With DFT-PBEsol, we obtain for the (100) surface of yttrium iron silicide (YFe2Si2) [#139] (9.8-Å-thick slab) (remark: doubtful) an E_surf of 2.63 J/m².
With DFT-PBEsol, we obtain for the (110) surface of CuIn4 [Ccce] (8.2 Å film) a work function of 4.00 eV.
Calculations on the (11-20) surface of CuPt-ordered GaAlAs2 [R3m] (6.0 Å film) with PBE+D3(BJ) (remark: doubtful: it includes the strain energy of another functional's geometry) yield an E_surf of 0.93 J/m².
With DFT-PBEsol, we obtain for a neutral nitrogen vacancy (V_N) in wurtzite AlN (36-atom supercell) an average nearest-neighbor outward relaxation at the defect site of -0.026 Å and a maximum host-atom displacement of 0.036 Å.
With DFT-r2SCAN, we obtain for the (11-20) surface of wurtzite CdS (12.6-Å-thick slab) a conduction band minimum below the vacuum level of 4.25 eV. In experiments on CdS (P63mc), the electron affinity is 4.5 eV (n-type).
Calculations on the (100) surface of Ge1 Ni1 Pd1 Si1 [#31] (7.0-Å-thick slab) with DFT-PBE yield a work function of 4.52 eV.
With DFT (LDA), we obtain for Na substituting for Ca in cubic perovskite CsCaCl3 [Pm-3m] (1 in 7) a substitution energy of 4.96 eV.
With PET-OMAD-S (machine-learned potential), we obtain for calcium-site strontium (Sr_Ca) in barium calcium titanium oxide (BaCaTi2O6) [#25] (sublattice concentration 1/4) a substitution energy of -0.24 eV.